Computed values

Crystal  Theory  Remark  Result
amorphous W₀.₅Ni₀.₄₂P₀.₀₈  r2SCAN meta-GGA  a learned potential made the glass  density 14.73 g/cm3; mean coordination number (MCN) 12.2; mean bond distance 2.667 Å; energy of formation ΔEf 0.113 eV atom⁻¹
amorphous silicon yttrium aluminum oxynitride (Si₀.₄₁Y₀.₃₂Al₀.₂₇O₁.₂₄N₀.₃₁)  r2SCAN+rVV10  a learned potential made the glass  density 3.696 g/cm3; elastic modulus 120 GPa; average number of nearest neighbors per cation 4.91; mean bond distance 1.989 Å; energy of formation ΔEf -2.93 eV atom⁻¹
amorphous W₀.₅₉B₀.₂₆Mo₀.₁₅  r2SCAN meta-GGA  a learned potential made the glass  density 15.33 g/cm3; mean coordination number (MCN) 11.9; mean bond distance 2.690 Å; energy of formation ΔEf 0.126 eV atom⁻¹
amorphous Bi₀.₆₃Pb₀.₂₄Zn₀.₁₃O₁.₃₂  r2SCAN+rVV10  a learned potential made the glass  density 8.030 g/cm3; elastic modulus 32.9 GPa; average number of nearest neighbors per cation 4.42; mean bond distance 2.230 Å; energy of formation ΔEf -1.26 eV atom⁻¹
amorphous silicon magnesium oxynitride (Si₀.₇₈Mg₀.₂₂O₀.₉₈₅N₀.₅₃)  r2SCAN+rVV10  a learned potential made the glass  density 2.774 g/cm3; elastic modulus 131 GPa; average number of nearest neighbors per cation 4.22; mean bond distance 1.780 Å; energy of formation ΔEf -2.24 eV atom⁻¹
amorphous Ge₀.₃₆Se₀.₃₂Te₀.₃₂  r2SCAN+rVV10  a learned potential made the glass  density 4.832 g/cm3; elastic modulus 19.0 GPa; mean coordination number (MCN) 2.73; mean bond distance 2.525 Å; energy of formation ΔEf -0.0659 eV atom⁻¹
amorphous boron silicon aluminum oxynitride (B₀.₃₈Si₀.₃₂Al₀.₃O₀.₆₆₄N₀.₆₆₄)  r2SCAN+rVV10  a learned potential made the glass  density 2.693 g/cm3; elastic modulus 154 GPa; average number of nearest neighbors per cation 3.71; mean bond distance 1.667 Å; energy of formation ΔEf -1.93 eV atom⁻¹
amorphous Si₀.₄₃Y₀.₃₆Mg₀.₂₁O₁.₆₁  a learned potential  -  density 3.643 g/cm3; number density n 76.40 atoms/nm³; coordination number averaged over all cations 5.169
amorphous silicon oxynitride (SiO₁.₃₈₁N₀.₄₁₃)  r2SCAN+rVV10  a learned potential made the glass  density 2.485 g/cm3; elastic modulus 107 GPa; average number of nearest neighbors per cation 3.98; mean bond distance 1.657 Å; energy of formation ΔEf -2.43 eV atom⁻¹
amorphous Pb50Bi5Te45 oxide  r2SCAN+rVV10  a learned potential made the glass  density 7.011 g/cm3; elastic modulus 28.7 GPa; average number of nearest neighbors per cation 4.44; mean bond distance 2.255 Å; energy of formation ΔEf -1.22 eV atom⁻¹
amorphous Si₀.₆₇La₀.₁₉Al₀.₁₄O₁.₈₄  r2SCAN+rVV10  a learned potential made the glass  density 3.214 g/cm3; elastic modulus 71.7 GPa; average number of nearest neighbors per cation 4.56; mean bond distance 1.904 Å; energy of formation ΔEf -3.17 eV atom⁻¹
amorphous Si37La36Hf27 oxide  r2SCAN+rVV10  a learned potential made the glass  density 5.762 g/cm3; elastic modulus 87.2 GPa; average number of nearest neighbors per cation 5.68; mean bond distance 2.162 Å; energy of formation ΔEf -3.48 eV atom⁻¹